First-principles data

RbLiZnS2 (space group No. 15) | DFT (PBEsol) (remark: without LO-TO splitting) | highest-frequency Γ mode without LO–TO splitting 373 cm⁻¹
TiAu3 (space group No. 139) | PBEsol+SOC | density of states N(E) averaged over approximately EF ± 0.2 eV 0.782 states/eV per atom | Fermi velocity averaged over the Fermi surface 3.292 10⁵ m/s
SiC (silicon carbide) (space group No. 44) | DFT (PBEsol) | calculated band gap 0.28 eV; vs lab value: SiC (phase not stated): band gap 3.0 eV (indirect, at low temperature)
OsO4 (osmium tetroxide) (space group No. 121) | HSE06+D3 | calculated direct band gap 4.767 eV
MgTi2Pt2 (space group Immm), on the lattice of MgSc2Pt2 | r2SCAN meta-GGA | net spin moment 0.39 μB per atom
K2InF5 (space group P4/mmm) | DFT (PBEsol) (remark: doubtful) | reciprocal of the direction-averaged inverse hole effective mass 3.752 m_e
CuSi2P3 (space group No. 44) | AM05 | mean atomic volume 17.9 Å3/atom
ScAg2Ga (space group P4/mmm) | HSE12 | bulk elastic modulus 79 GPa
BaZnGaSi2 (space group No. 119) | DFT (PBEsol) | formation enthalpy -0.34 eV/atom
Hf3Ni6Zn2Ga (space group No. 71) | HSE06 hybrid DFT | formation enthalpy -0.46 eV/atom
GaAlNP (space group P-4m2) | LAK | calculated band gap 0.25 eV
Ti3Zr (space group No. 187), in the Sc3Zr lattice | r2SCAN-L | density of states N(E) averaged over approximately EF ± 0.2 eV 1.471 states/eV per atom | Fermi velocity averaged over the Fermi surface 2.029 10⁵ m/s
FrLuSe2 (space group No. 166) | r2SCAN+D3(BJ)-ATM (remark: without LO-TO splitting) | highest-frequency Γ mode without LO–TO splitting 172 cm⁻¹
In4NAs3 (space group No. 38) | PET-MAD-S 1.6 (machine-learned potential) | mean atomic volume 24.7 Å3/atom
zinc-blende beryllium selenide (space group No. 216), sheared by +1.12% between the [001] and [110] axes | WC | total energy per atom referenced to zero strain 0.441 meV atom⁻¹ | shearing stress (τ) 0.741 GPa
Sc4BiSb3Te4 (space group No. 107) | HISS | calculated band gap 0.00 eV
HfNbSe4 (space group P2/m) | DFT-LDA | density of states N(E) averaged over approximately EF ± 0.2 eV 0.456 states/eV per atom
Zr3Au (space group P4/mmm) | optB88-vdW | density of states N(E) averaged over approximately EF ± 0.2 eV 0.762 states/eV per atom | Fermi velocity averaged over the Fermi surface 3.061 10⁵ m/s
PbCdSn2Sb4 (space group No. 82) | DFT-LDA | density of states N(E) averaged over approximately EF ± 0.2 eV 0.454 states/eV per atom
K2ThSnSe3S (space group Pm) | r2SCAN+D3(BJ)-ATM | direction-averaged optical dielectric constant 5.928 | mean long-wavelength refractive index 2.435
La2AlGa (space group No. 6) | DFT-LDA | mean atomic volume 26.6 Å3/atom
Na3HgF6 (space group No. 146) | HSE12s (remark: doubtful: a missing or small moment may come from starting with too little spin, or none) | calculated band gap 0.00 eV
La2ZnGa (space group No. 123) | DFT (PBEsol) | elastic Debye temperature θD 216.2 K
In2AsPSe6Te2 (space group No. 1) | DFT (PBEsol) | me* 0.84 m_e